Simulation summary

At the harmonic transition-state theory on optB88-vdW//rev-vdW-DF2 level, the MoOCl2–O bond-breaking step MoO2Cl2* → MoOCl2* + O* on Si-terminated t-MoSi2(112) with 4.0 N(CH3)2 nm⁻² preadsorbed (A = 1.24 nm²) (remark: the same calculation in rev-vdW-DF2 missed its lab check on clean surfaces' barriers; the surface itself rearranges; any barrier to entering the layer is left out; may be too fast, as any rise to the separated fragments isn't counted) shows a log10 of the reaction probability per collision from the gas (300 °C, if the layer doesn't block it) of 0.0. At the RPBE on r2SCAN geometries level, Ni diffusion via vacancies in AlTi2C [P6_3/mmc, No. 194] (Al-site substitutional–vacancy pair, vacancy also on the Al site) (remark: not checked against measurements; a lower path may be missing; activation energies built on it missed their lab check) shows a migration barrier (within the (001) plane) of 0.84 eV and a top of the highest hop in which the guest moves (above the lowest guest-vacancy pair) of 0.24 eV. At the binary-encounter-Bethe (BEB) theory on G0W0 levels//ωB97X-D3(BJ) level, gaseous Nb(NtBu)(NEt2)2 (name: (tert-butylimido)bis(diethylamido)niobium) (remark: not checked against measurements) shows a total electron-impact ionization cross section at 8 eV of 0.380 Å², a total electron-impact ionization cross section at 10 eV of 1.85 Å², a total electron-impact ionization cross section at 12 eV of 3.73 Å², a total electron-impact ionization cross section at 15 eV of 9.07 Å², a total electron-impact ionization cross section at 20 eV of 20.2 Å² and a total electron-impact ionization cross section at 30 eV of 35.7 Å². According to HSE06 on r2SCAN geometries, a Ga atom (neighbours O at 1.84, 1.88, 1.93, 1.94 and 2.17 Å; nearest metal Zn at 2.90 Å; 2.62 Å from the defect) at interstitial H (charge +1; as a hydroxyl; nearest metals Zn at 2.5 Å, Ga at 2.5 Å, Ga at 2.6 Å, Zn at 2.6 Å and Ga at 2.7 Å) in In-Ga-Zn oxide (amorphous, 1:4:1 metal atomic ratio) (remark: such values missed their lab check; a learned potential made the glass; the sign means little, as η is near 1) has a quadrupole coupling C_Q of ⁷¹Ga of 14.9 MHz and a field-gradient asymmetry η of 0.97.